Relaxed structures from a DFT study of N on P's site next to P on In's site in InP (F-43m)

They can include metastable forms, forms that only their symmetry keeps from distorting, and reference structures, such as a clean host or a free molecule. Many lattices were held, and may come from another functional. Learned potentials proposed many of the starting structures, and made any amorphous part.

A supercell with the defect (31 In, 1 N and 32 P atoms), relaxed in r2SCAN:
64
Lattice="0 0 11.8134 0 11.8135 0 -11.8135 0 0" pbc="T T T"
In -5.916 5.895 0.012
In -0.009 5.907 -0.001
In -8.89 8.829 0.014
In -0.006 11.797 0.013
P -4.406 1.496 1.422
P -10.271 1.44 1.51
P -7.386 4.401 1.506
P -1.477 4.43 1.477
P -10.351 7.365 1.519
P -4.465 7.442 1.511
P -7.378 10.349 1.45
P -1.499 10.324 1.496
In -2.923 0.078 2.93
In -11.747 2.98 2.927
In -5.829 2.964 2.943
In -2.937 5.967 2.932
In -8.831 5.942 3.005
In -11.786 8.881 3.004
In -5.95 8.945 3.017
In -8.783 11.77 3.029
P -1.409 1.502 4.405
P -4.407 4.485 4.411
P -7.109 1.368 4.539
P -10.271 4.397 4.467
P -1.505 7.434 4.467
P -7.405 7.481 4.52
P -10.251 10.307 4.521
P -4.507 10.601 4.507
In -2.924 2.977 5.829
In -11.776 0.01 5.897
P -5.84 0.026 5.881
In -5.901 5.949 5.89
In -0.006 5.894 5.924
In -3.022 8.938 5.941
In -8.784 2.878 5.95
In -8.755 8.977 6.195
P -4.508 1.4 7.12
P -10.251 1.386 7.414
P -1.499 4.411 7.397
P -7.379 4.456 7.371
P -10.36 7.36 7.411
P -4.528 7.478 7.401
P -1.455 10.343 7.377
N -7.698 10.046 7.674
In -6.207 8.985 8.736
In -8.755 11.525 8.743
In -11.786 2.903 8.839
In -5.95 2.891 8.776
In -3.017 5.946 8.83
In -3.022 11.78 8.783
In -8.89 5.894 8.891
In -0.021 8.832 8.889
P -7.405 1.387 10.239
P -4.528 10.319 10.242
P -1.505 1.44 10.287
P -4.465 4.397 10.278
P -10.35 4.387 10.355
P -7.403 7.356 10.364
P -1.524 7.37 10.35
P -10.36 10.31 10.361
In -5.901 0.016 11.772
In -8.83 2.902 11.779
In -2.937 2.975 11.753
In -3.017 8.89 11.775

A supercell with the defect (31 In, 1 N and 32 P atoms), relaxed in HSE06:
64
Lattice="0 0 11.8134 0 11.8135 0 -11.8135 0 0" pbc="T T T"
In -5.917 5.895 0.011
In -0.01 5.906 0.002
In -8.891 8.828 0.015
In -0.008 11.798 0.013
P -4.406 1.499 1.42
P -10.271 1.439 1.51
P -7.389 4.404 1.504
P -1.476 4.429 1.478
P -10.352 7.366 1.52
P -4.465 7.442 1.511
P -7.377 10.348 1.451
P -1.499 10.325 1.496
In -2.921 0.083 2.926
In -11.745 2.979 2.928
In -5.828 2.971 2.936
In -2.936 5.968 2.932
In -8.832 5.943 3.007
In -11.785 8.883 3.006
In -5.95 8.945 3.019
In -8.781 11.769 3.03
P -1.407 1.502 4.404
P -4.406 4.487 4.409
P -7.103 1.375 4.531
P -10.271 4.397 4.468
P -1.506 7.436 4.467
P -7.406 7.482 4.522
P -10.249 10.306 4.523
P -4.505 10.608 4.505
In -2.92 2.981 5.823
In -11.774 0.009 5.898
P -5.833 0.038 5.868
In -5.901 5.948 5.891
In -0.007 5.895 5.923
In -3.023 8.939 5.943
In -8.781 2.877 5.951
In -8.754 8.976 6.205
P -4.505 1.401 7.112
P -10.249 1.384 7.414
P -1.499 4.411 7.395
P -7.378 4.455 7.372
P -10.363 7.357 7.414
P -4.529 7.478 7.401
P -1.455 10.343 7.377
N -7.707 10.033 7.688
In -6.212 8.983 8.737
In -8.755 11.516 8.745
In -11.784 2.901 8.838
In -5.951 2.886 8.775
In -3.018 5.944 8.83
In -3.022 11.778 8.781
In -8.891 5.891 8.893
In -0.023 8.829 8.891
P -7.406 1.385 10.239
P -4.529 10.32 10.241
P -1.506 1.441 10.285
P -4.466 4.396 10.278
P -10.352 4.387 10.355
P -7.405 7.355 10.365
P -1.526 7.368 10.351
P -10.364 10.307 10.364
In -5.9 0.017 11.772
In -8.831 2.9 11.778
In -2.936 2.976 11.752
In -3.018 8.89 11.775

A supercell with the defect (31 In, 1 N and 32 P atoms), relaxed in PBEsol:
64
Lattice="0 0 11.8134 0 11.8135 0 -11.8135 0 0" pbc="T T T"
In -5.917 5.897 0.01
In -0.012 5.906 0.001
In -8.891 8.828 0.015
In -11.812 11.794 0.012
P -4.408 1.495 1.423
P -7.38 10.349 1.449
P -10.27 1.439 1.512
P -7.385 4.4 1.507
P -1.477 4.428 1.48
P -10.351 7.365 1.518
P -4.467 7.442 1.511
P -1.498 10.324 1.49
In -2.925 0.074 2.93
In -11.749 2.976 2.931
In -5.83 2.96 2.947
In -2.938 5.966 2.932
In -8.832 5.94 3.004
In -11.788 8.881 3.001
In -5.951 8.945 3.018
In -8.781 11.77 3.034
P -1.412 1.499 4.408
P -4.407 4.484 4.413
P -7.106 1.358 4.549
P -10.27 4.395 4.468
P -1.502 7.431 4.467
P -7.409 7.482 4.521
P -10.253 10.303 4.522
P -4.508 10.594 4.505
In -2.924 2.977 5.832
In -11.777 0.008 5.899
P -5.847 0.003 5.905
In -5.902 5.949 5.89
In 0 5.895 5.926
In -3.021 8.936 5.936
In -8.781 2.873 5.95
In -8.754 8.98 6.196
P -4.508 1.403 7.127
P -10.253 1.385 7.417
P -1.498 4.416 7.396
P -7.38 4.457 7.371
P -10.357 7.368 7.415
P -4.53 7.48 7.4
P -1.457 10.343 7.378
N -7.651 10.101 7.619
In -6.209 8.992 8.728
In -8.754 11.524 8.741
In -11.789 2.905 8.839
In -5.951 2.89 8.776
In -3.021 5.944 8.83
In -3.023 11.783 8.786
In -8.892 5.892 8.892
In -0.029 8.83 8.89
P -7.409 1.386 10.239
P -4.531 10.319 10.242
P -1.502 1.439 10.29
P -4.466 4.396 10.279
P -10.351 4.388 10.356
P -7.404 7.363 10.356
P -1.528 7.368 10.352
P -10.356 10.305 10.352
In -5.902 0.018 11.772
In -8.832 2.903 11.78
In -2.937 2.975 11.754
In -3.021 8.89 11.777

A supercell with the defect (31 In, 1 N and 32 P atoms), relaxed in RPBE:
64
Lattice="0 0 11.8134 0 11.8135 0 -11.8135 0 0" pbc="T T T"
In -5.915 5.893 0.015
In -0.011 5.908 -0.001
In -8.89 8.828 0.016
In -0.003 11.8 0.018
P -4.408 1.496 1.422
P -10.266 1.436 1.515
P -7.39 4.398 1.511
P -1.477 4.428 1.478
P -10.352 7.364 1.52
P -4.469 7.444 1.513
P -7.378 10.35 1.45
P -1.501 10.321 1.493
In -2.926 0.075 2.931
In -11.746 2.98 2.927
In -5.832 2.959 2.949
In -2.936 5.969 2.93
In -8.831 5.942 3.007
In -11.788 8.883 3.002
In -5.949 8.947 3.023
In -8.778 11.771 3.039
P -1.41 1.501 4.406
P -4.407 4.485 4.412
P -10.267 4.392 4.471
P -1.503 7.432 4.469
P -7.411 7.482 4.521
P -10.253 10.302 4.52
P -4.513 10.598 4.513
P -7.102 1.351 4.556
In -2.926 2.976 5.833
In -11.777 0.01 5.896
In -8.779 2.868 5.949
In -5.901 5.948 5.889
In -0.003 5.888 5.921
In -3.024 8.937 5.935
P -5.854 11.809 5.911
In -8.757 8.978 6.192
P -4.513 1.394 7.122
P -10.254 1.386 7.418
P -1.501 4.413 7.4
P -7.379 4.456 7.371
P -10.359 7.364 7.411
P -4.529 7.48 7.402
P -1.456 10.344 7.376
N -7.627 10.127 7.594
In -6.205 8.992 8.729
In -8.757 11.528 8.743
In -11.789 2.904 8.838
In -5.949 2.884 8.773
In -3.023 5.945 8.829
In -3.024 11.785 8.783
In -8.891 5.891 8.892
In -0.029 8.832 8.888
P -7.411 1.387 10.239
P -4.529 10.318 10.241
P -1.504 1.437 10.288
P -4.47 4.394 10.277
P -10.352 4.387 10.356
P -7.4 7.362 10.358
P -1.529 7.368 10.352
P -10.359 10.309 10.356
In -5.901 0.018 11.772
In -8.83 2.901 11.78
In -2.936 2.977 11.751
In -3.023 8.892 11.776
